| Crystal | Space group | System | Theory | Remark | Surface energy γ [J m-2] |
|---|---|---|---|---|---|
| Sc2Pd2Ag | P4/mbm | (100) surface plane, thickness t = 11.0 Å | PET-OMAD-S (machine-learned potential) | - | 1.49 |
| beta-PbO2 | P42/mnm | (001) surface plane, thickness t = 6.8 Å | SCAN | doubtful: it includes the strain energy of another functional's geometry | 1.38 |
| BaCuSi | P4/nmm | (100) surface, 6.2 Å film | HSE06 hybrid DFT | doubtful: it includes the strain energy of another functional's geometry | 0.59 |
| Mg2Ge | P-62m | (10-10) surface plane, thickness t = 12.3 Å | r2SCAN meta-GGA | - | 0.88 |
| Fe5Co3Pt2 | P4/mmm | (110) surface plane, thickness t = 7.7 Å | r2SCAN meta-GGA | - | 2.41 |
| BaSrTe2 | R3m | (11-20) surface plane, thickness t = 7.0 Å | PET-MAD-S 1.6 (machine-learned potential) | - | 0.58 |
| V3Mn2Fe | P4/mmm | (110) surface plane, thickness t = 8.0 Å | r2SCAN meta-GGA | doubtful | 2.32 |
| Au8In2Ge | Immm | (001) surface plane, thickness t = 11.8 Å | PET-MAD-S 1.6 (machine-learned potential) | - | 0.87 |
| Ag2CuAl4 | Imm2 | (110) surface plane, thickness t = 11.3 Å | HSE06 hybrid DFT | doubtful: it includes the strain energy of another functional's geometry | 0.65 |
| Cr8Rh | I4/mmm | (101) surface plane, thickness t = 10.8 Å | HSE06 hybrid DFT | doubtful: it includes the strain energy of another functional's geometry | 3.36 |
| Cs2UBr6 | Fm-3m | (111) surface plane, thickness t = 6.4 Å | r2SCAN meta-GGA | doubtful: it includes the strain energy of another functional's geometry | 0.09 |
| In3PAs2 | Imm2 | (100) surface plane, thickness t = 6.4 Å | DFT (PBEsol) | - | 0.62 |